* OH-terminated amorphous HfO₂ (6.7 OH nm⁻²), (cyclopentadienyl)tris(dimethylamido)zirconium adsorbed on a full inhibitor layer of butanethiol (bound by BuSH + OH* → C4H9S* + H2O; 3.3 per nm²), less one molecule per cell,, 1.19 nm² cell, gas at 10 Pa: transition-state theory on rev-vdW-DF2//r²SCAN+rVV10 (remark: not checked against measurements; one patch of a glass that a learned potential made; with estimated vibrations) base-10 logarithm of the equilibrium fractional coverage of the intact adsorbate at 250 °C, without reactions -7.2
* OH-terminated amorphous SiO₂ (4.1 OH nm⁻²), reaction O-H* + Ru(EtCp)2 → O-Ru(EtCp)* + EtCpH (Ru(EtCp)2 = bis(ethylcyclopentadienyl)ruthenium) at a full inhibitor layer of benzoic acid (bound by PhCOOH + OH* → C7H5O2* + H2O; 3.4 per nm²), less one molecule per cell,, 1.45 nm² cell, gas at 10 Pa: transition-state theory on ωB97M-V//r²SCAN+rVV10 (remark: not checked against measurements; one patch of a glass that a learned potential made; the slab has a lower form; with estimated vibrations) log10 of the site-normalized net reaction rate in s⁻¹ at 150 °C, with competing channels neglected -35.9, log10 of the site-normalized net reaction rate in s⁻¹ at 250 °C, with competing channels neglected -28.6, log10 of the site-normalized net reaction rate in s⁻¹ at 350 °C, with competing channels neglected -24.5
* bare W(110) surface, reaction Zr(NMe2)4 → Zr(NMe2)3* + NMe2* (Zr(NMe2)4 = tetrakis(dimethylamido)zirconium) at a full inhibitor layer of butanethiol (bound by BuSH → C4H9S* + ½ H2; 6.1 per nm²), less one molecule per cell,, 1.48 nm² cell, gas at 10 Pa: transition-state theory on rev-vdW-DF2//r²SCAN+rVV10 (remark: not checked against measurements; a surface atom is drawn up, over an unknown barrier; from a constrained structure, not a true saddle; the reference layer relaxed to a lower form; with estimated vibrations) log10 of the forward rate constant from the adsorbed state (s⁻¹) at 250 °C -45.9
* O-terminated TiN(111) with 1 ML O on the sites of the next N layer and H on 1/3 of the O atoms, full inhibitor layer of 3-hexyne (bound by hexyne + H* → C6H11*), 1.62 nm² cell, 3.1 molecules per nm²: r²SCAN+rVV10 diameter of the largest gap after removing the most weakly bound molecule 2.4 Å, fraction of surface area covered by the molecules' vdW spheres 0.93, D_max of the openings in the layer 1.5 Å, mean vertical distance from the surface to the molecules' topmost atoms 5.3 Å
* bare Ru(0001) surface, reaction Ru(tmm)(CO)3 → C7H5O3Ru* + H* (by C-H scission; Ru(tmm)(CO)3 = tricarbonyl(trimethylenemethane)ruthenium) at a full inhibitor layer of acetone (bound by acetone → C3H5O* + ½ H2; 4.4 per nm²), less one molecule per cell,, 1.57 nm² cell: r²SCAN+rVV10 (remark: an unconfirmed saddle; the inhibitors move aside, over an unknown barrier) r‡(C–H) for the reacting atoms 1.55 Å, r‡(H–Ru) for the reacting atoms 1.65 Å, r‡(C–Ru) for the reacting atoms 2.07 Å
* bare Cu(111) surface, reaction [C3H4F3S]* + HfCl4 → Cl* + [C3H4F3S]HfCl3 at a full inhibitor layer of CF3C2H4SH (bound by CF3C2H4SH → C3H4SF3* + ½ H2; 6.1 per nm²), less one molecule per cell,, 1.48 nm² cell, gas at 10 Pa: transition-state theory on rev-vdW-DF2//r²SCAN+rVV10 (remark: not checked against measurements; from a constrained structure, not a true saddle; the reference layer relaxed to a lower form; with estimated vibrations) Arrhenius activation energy of the surface reaction starting from the adsorbed state at 250 °C 2.31 eV, log10 of the forward rate constant from the adsorbed state (s⁻¹) at 250 °C -9.5, lg of the reactive collision probability at the surface at 250 °C -23.7